Task: estimate the r²SCAN result for recoil-free γ-ray resonance absorption by iridium-193 in CrRh4Ir (space group Cmmm, orthorhombic).
Answer: Mössbauer quadrupole splitting of iridium -0.99 mm/s, principal EFG component Vzz at the Ir site -6.31 ×10²¹ V/m² and asymmetry parameter η of the Ir EFG tensor 0.34

Q: What does r²SCAN give for recoil-free γ-ray resonance absorption by iridium-193 in Ba3YIrO6 (space group R-3c, rhombohedral)?
A: The Mössbauer quadrupole splitting of iridium is 0.61 mm/s, the principal EFG component Vzz at the Ir site is 3.94 ×10²¹ V/m² and the asymmetry parameter η of the Ir EFG tensor is 0.00.

Q: What does r²SCAN give for recoil-free γ-ray resonance absorption by gold-197 in AgAuNb2Se4 (space group P-3m1, trigonal)?
A: The Mössbauer quadrupole splitting of gold is -3.77 mm/s, the principal EFG component Vzz at the Au site is -35.6 ×10²¹ V/m² and the asymmetry parameter η of the Au EFG tensor is 0.00.

Task: estimate the r²SCAN result for the 197Au Mössbauer spectrum of Ba2AuZnGe2 (space group P-6m2).
Answer: Mössbauer quadrupole splitting of gold 3.50 mm/s, principal EFG component Vzz at the Au site 33.0 ×10²¹ V/m² and asymmetry parameter η of the Au EFG tensor 0.00

Task: estimate the r²SCAN result for recoil-free γ-ray resonance absorption by iridium-193 in Nb2MoIr (space group P4/mmm, tetragonal).
Answer: Mössbauer quadrupole splitting of iridium -3.78 mm/s, principal EFG component Vzz at the Ir site -24.5 ×10²¹ V/m² and asymmetry parameter η of the Ir EFG tensor 0.00

Task: estimate the r²SCAN result for the 197Au Mössbauer spectrum of Mg2AuGa2 (space group C2/m).
Answer: Mössbauer quadrupole splitting of gold -1.50 mm/s, principal EFG component Vzz at the Au site -13.7 ×10²¹ V/m² and asymmetry parameter η of the Au EFG tensor 0.47

Q: What does r²SCAN give for recoil-free γ-ray resonance absorption by gold-197 in Mg5AuIn (space group P4/mmm, tetragonal)?
A: The Mössbauer quadrupole splitting of gold is 0.65 mm/s, the principal EFG component Vzz at the Au site is 6.12 ×10²¹ V/m² and the asymmetry parameter η of the Au EFG tensor is 0.00.

Q: What does r²SCAN give for recoil-free γ-ray resonance absorption by gold-197 in Y6Ag5Au (space group Cmmm, orthorhombic)?
A: The Mössbauer quadrupole splitting of gold is 0.12 mm/s.

Task: estimate the r²SCAN result for the 197Au Mössbauer spectrum of RhAuSn4 (space group Pbam).
Answer: Mössbauer quadrupole splitting of gold -1.36 mm/s, principal EFG component Vzz at the Au site -12.8 ×10²¹ V/m² and asymmetry parameter η of the Au EFG tensor 0.04

Q: What does r²SCAN give for recoil-free γ-ray resonance absorption by iridium-193 in Yb2IrIn8 (space group P4/mmm, tetragonal)?
A: The Mössbauer quadrupole splitting of iridium is 0.08 mm/s, the principal EFG component Vzz at the Ir site is 0.50 ×10²¹ V/m² and the asymmetry parameter η of the Ir EFG tensor is 0.00.

Q: What does r²SCAN give for recoil-free γ-ray resonance absorption by iridium-193 in Fe6Ni5Ir (space group Cmmm, orthorhombic)?
A: The Mössbauer quadrupole splitting of iridium is 0.19 mm/s.

Task: estimate the r2SCAN+rVV10 result for recoil-free γ-ray resonance absorption by gold-197 in Pd2AuTe4 (space group C2/m, monoclinic).
Answer: Mössbauer quadrupole splitting of gold 0.70 mm/s, principal EFG component Vzz at the Au site 6.10 ×10²¹ V/m² and asymmetry parameter η of the Au EFG tensor 0.75

Q: What does r²SCAN give for recoil-free γ-ray resonance absorption by gold-197 in Ni2Au2Zn3 (space group C2/m, monoclinic)?
A: The Mössbauer quadrupole splitting of gold is 0.92 mm/s, the principal EFG component Vzz at the Au site is 8.70 ×10²¹ V/m² and the asymmetry parameter η of the Au EFG tensor is 0.01.

Task: estimate the r²SCAN result for recoil-free γ-ray resonance absorption by gold-197 in Ba8PtAg2Au (space group P2/m, monoclinic).
Answer: Mössbauer quadrupole splitting of gold 0.42 mm/s, principal EFG component Vzz at the Au site 3.47 ×10²¹ V/m² and asymmetry parameter η of the Au EFG tensor 0.92

Task: estimate the r2SCAN+rVV10 result for recoil-free γ-ray resonance absorption by gold-197 in NaAu3HfTe4 (space group P-43m, cubic).
Answer: Mössbauer quadrupole splitting of gold -0.97 mm/s, principal EFG component Vzz at the Au site -9.15 ×10²¹ V/m² and asymmetry parameter η of the Au EFG tensor 0.00

Task: estimate the r²SCAN result for recoil-free γ-ray resonance absorption by iridium-193 in Hf3Ir2In3 (space group P-62m, hexagonal).
Answer: Mössbauer quadrupole splitting of iridium 3.28 mm/s, principal EFG component Vzz at the Ir site 21.3 ×10²¹ V/m² and asymmetry parameter η of the Ir EFG tensor 0.00

Q: What does r²SCAN give for recoil-free γ-ray resonance absorption by gold-197 in Zr2Pd3Au2 (space group C2/m, monoclinic)?
A: The Mössbauer quadrupole splitting of gold is 0.68 mm/s, the principal EFG component Vzz at the Au site is 5.62 ×10²¹ V/m² and the asymmetry parameter η of the Au EFG tensor is 0.93.

Task: estimate the r²SCAN result for recoil-free γ-ray resonance absorption by iridium-193 in Sr2IrPt3Sn4 (space group P-4m2, tetragonal).
Answer: Mössbauer quadrupole splitting of iridium -1.00 mm/s, principal EFG component Vzz at the Ir site -6.50 ×10²¹ V/m² and asymmetry parameter η of the Ir EFG tensor 0.00

Q: What does r²SCAN give for recoil-free γ-ray resonance absorption by gold-197 in Hf2RuAu (space group P4/mmm, tetragonal)?
A: The Mössbauer quadrupole splitting of gold is 0.03 mm/s, the principal EFG component Vzz at the Au site is 0.26 ×10²¹ V/m² and the asymmetry parameter η of the Au EFG tensor is 0.00.

Task: estimate the r²SCAN result for recoil-free γ-ray resonance absorption by gold-197 in La7Pt4Au (space group Cm, monoclinic).
Answer: Mössbauer quadrupole splitting of gold -1.45 mm/s, principal EFG component Vzz at the Au site -13.5 ×10²¹ V/m² and asymmetry parameter η of the Au EFG tensor 0.25

Q: What does r²SCAN give for the 193Ir Mössbauer spectrum of Mg2PtIrO8 (space group Cmmm)?
A: The Mössbauer quadrupole splitting of iridium is -3.06 mm/s, the principal EFG component Vzz at the Ir site is -19.8 ×10²¹ V/m² and the asymmetry parameter η of the Ir EFG tensor is 0.10.

Q: What does r²SCAN give for recoil-free γ-ray resonance absorption by gold-197 in NiPtAu (space group I4mm, tetragonal)?
A: The Mössbauer quadrupole splitting of gold is 0.11 mm/s, the principal EFG component Vzz at the Au site is 0.99 ×10²¹ V/m² and the asymmetry parameter η of the Au EFG tensor is 0.00.

Task: estimate the r²SCAN result for recoil-free γ-ray resonance absorption by iridium-193 in SrIrCuGa (space group R3m, rhombohedral).
Answer: Mössbauer quadrupole splitting of iridium 3.47 mm/s, principal EFG component Vzz at the Ir site 22.5 ×10²¹ V/m² and asymmetry parameter η of the Ir EFG tensor 0.00

Task: estimate the r²SCAN result for recoil-free γ-ray resonance absorption by iridium-193 in Ni5Ir4Si4 (space group I4/m, tetragonal).
Answer: Mössbauer quadrupole splitting of iridium -1.44 mm/s, principal EFG component Vzz at the Ir site -8.56 ×10²¹ V/m² and asymmetry parameter η of the Ir EFG tensor 0.77

Task: estimate the r²SCAN result for the 197Au Mössbauer spectrum of ScAu4Zn3 (space group P4/mmm).
Answer: Mössbauer quadrupole splitting of gold -0.06 mm/s

Q: What does r²SCAN give for recoil-free γ-ray resonance absorption by iridium-193 in La5Ir2Ag (space group I4/mcm, tetragonal)?
A: The Mössbauer quadrupole splitting of iridium is 1.16 mm/s, the principal EFG component Vzz at the Ir site is 6.52 ×10²¹ V/m² and the asymmetry parameter η of the Ir EFG tensor is 0.98.

Task: estimate the r²SCAN result for recoil-free γ-ray resonance absorption by gold-197 in PdAuF6 (space group P2_1/c, monoclinic).
Answer: Mössbauer quadrupole splitting of gold -3.14 mm/s, principal EFG component Vzz at the Au site -29.5 ×10²¹ V/m² and asymmetry parameter η of the Au EFG tensor 0.14

Task: estimate the r²SCAN result for recoil-free γ-ray resonance absorption by gold-197 in CaAuZn2Si (space group I4mm, tetragonal).
Answer: Mössbauer quadrupole splitting of gold -2.19 mm/s, principal EFG component Vzz at the Au site -20.7 ×10²¹ V/m² and asymmetry parameter η of the Au EFG tensor 0.00

Q: What does r²SCAN give for recoil-free γ-ray resonance absorption by iridium-193 in Hf3MnIr2 (space group Cmmm, orthorhombic)?
A: The Mössbauer quadrupole splitting of iridium is 1.37 mm/s, the principal EFG component Vzz at the Ir site is 8.89 ×10²¹ V/m² and the asymmetry parameter η of the Ir EFG tensor is 0.04.

Task: estimate the r²SCAN result for recoil-free γ-ray resonance absorption by gold-197 in BaPtAuAl5 (space group Imm2, orthorhombic).
Answer: Mössbauer quadrupole splitting of gold -0.24 mm/s, principal EFG component Vzz at the Au site -2.27 ×10²¹ V/m² and asymmetry parameter η of the Au EFG tensor 0.29

Q: What does r²SCAN give for recoil-free γ-ray resonance absorption by gold-197 in Pd3AuB (space group C2/m, monoclinic)?
A: The Mössbauer quadrupole splitting of gold is 0.77 mm/s, the principal EFG component Vzz at the Au site is 7.23 ×10²¹ V/m² and the asymmetry parameter η of the Au EFG tensor is 0.00.

Q: What does r²SCAN give for recoil-free γ-ray resonance absorption by gold-197 in AuIn3O6 (space group P-1, triclinic)?
A: The Mössbauer quadrupole splitting of gold is 1.10 mm/s, the principal EFG component Vzz at the Au site is 9.46 ×10²¹ V/m² and the asymmetry parameter η of the Au EFG tensor is 0.76.